Simulation summary

WRu$_3$Si$_4$ (R3, no. 146), on the lattice of WRu3Ge4; hybrid DFT (HSE06); density of electronic states g(E) within roughly 0.2 eV on either side of the Fermi level: 0.322 states/eV per atom
Nb$_2$ZnCl$_6$ (C2/m, no. 12); HSE06+D3(BJ); density of electronic states g(E) within roughly 0.2 eV on either side of the Fermi level: 0.246 states/eV per atom; Voigt–Reuss–Hill shear modulus: 22.82 GPa; Hill Young's modulus E$_H$: 57.76 GPa; VRH Poisson's ratio: 0.265
NaCl-type LaO; hybrid DFT (HSE06); density of electronic states g(E) within roughly 0.2 eV on either side of the Fermi level: 0.405 states/eV per atom; average Fermi velocity: 8.894 10⁵ m/s
NbTiMo4 (Cmm2); DFT (PBEsol); density of electronic states g(E) within roughly 0.2 eV on either side of the Fermi level: 0.829 states/eV per atom; Voigt–Reuss–Hill shear modulus: 86.22 GPa; Hill Young's modulus E$_H$: 229.9 GPa; VRH Poisson's ratio: 0.333; longitudinal wave velocity of the polycrystalline aggregate: 6.097 km s⁻¹; transverse sound velocity v$_t$ of the polycrystalline aggregate: 3.051 km s⁻¹
VHfS$_4$ (P$\bar{6}$m2, no. 187); r2SCAN+rVV10; density of electronic states g(E) within roughly 0.2 eV on either side of the Fermi level: 0.119 states/eV per atom; electron spin polarization in an energy window around E$_F$: 63.87 %; largest atomic spin magnetic moment: 1.147 μB
CaRhP (P63/mmc); DFT (r2SCAN); density of electronic states g(E) within roughly 0.2 eV on either side of the Fermi level: 0.646 states/eV per atom; direction-averaged Drude plasma frequency: 5.770 eV; Drude plasma frequency for light polarized in the basal plane: 6.859 eV; ω$_p$ ∥ c: 2.404 eV; directionally averaged resistivity–mean free path product: 10.16 10⁻¹⁶ Ω m²; bulk resistivity × MFP, basal plane: 7.511 10⁻¹⁶ Ω m²
NiSiGe (Pmn2$_1$, no. 31), on the lattice of PtSiGe; DFT (r2SCAN); density of electronic states g(E) within roughly 0.2 eV on either side of the Fermi level: 0.445 states/eV per atom
Mo$_3$Rh$_2$Ni (P$\bar{6}$m2, no. 187); DFT (PBEsol); density of electronic states g(E) within roughly 0.2 eV on either side of the Fermi level: 0.927 states/eV per atom; Voigt–Reuss–Hill shear modulus: 92.94 GPa; Hill Young's modulus E$_H$: 250.7 GPa; second-order elastic constant C$_{11}$: 377.9 GPa; second-order elastic constant C$_{12}$: 268.7 GPa; second-order elastic constant C$_{13}$: 174.2 GPa
BaIr2Ni (R3m); DFT (PBEsol); density of electronic states g(E) within roughly 0.2 eV on either side of the Fermi level: 1.000 states/eV per atom; average Fermi velocity: 1.120 10⁵ m/s; Voigt–Reuss–Hill shear modulus: 42.11 GPa; Hill Young's modulus E$_H$: 112.0 GPa; second-order elastic constant C$_{11}$: 312.0 GPa; second-order elastic constant C$_{12}$: 131.8 GPa
HfFe5 (F-43m), at 2.5 GPa; DFT (PBEsol); density of electronic states g(E) within roughly 0.2 eV on either side of the Fermi level: 0.910 states/eV per atom; electron spin polarization in an energy window around E$_F$: -22.85 %; largest atomic spin magnetic moment: 2.800 μB
Sr$_2$Mg$_2$HfScPd$_4$ (C222, no. 21); optPBE-vdW; density of electronic states g(E) within roughly 0.2 eV on either side of the Fermi level: 0.596 states/eV per atom
Cu$_3$Si$_2$ (C2/m, no. 12), on the lattice of Cu3Ga2; DFT (PBEsol); density of electronic states g(E) within roughly 0.2 eV on either side of the Fermi level: 0.322 states/eV per atom; direction-averaged Drude plasma frequency: 7.425 eV; directionally averaged resistivity–mean free path product: 8.423 10⁻¹⁶ Ω m²